Calculated properties

Compound, Space group, System, Method, Result
Ca2FeTaO6, "P2_1/m, #11", (10-1) slab, r²SCAN, VBM depth below vacuum 4.08 eV
ScAg3, "Pmmn, #59", (001) slab, r²SCAN, surface energy σ 1.12 J m⁻²
TmSc(BO3)2, "R-3, #148", temperature: 300, Boltzmann equation in the hybrid HSE06, "orientationally averaged κph at T = 300 K from the BTE with HSE06 force constants 9.12 W/(m K); LTC in the most thermally resistive direction at 300 K from the phonon Boltzmann equation at the HSE06 level 8.02 W/(m K); lattice thermal conductivity anisotropy ratio κ_max/κ_min at 300 K (BTE, HSE06) 1.21; average fractional linewidth Γ/ω at T = 300 K from the HSE06 phonon BTE 1.57 %; proportion of lattice thermal conductivity due to interband phonon tunnelling at 300 K (Boltzmann transport, HSE06) 3.31 %"
PdSeS, "P2_12_12_1, #19", -, perturbation theory (r2SCAN), electronic dielectric constant supplied to AMSET 13.2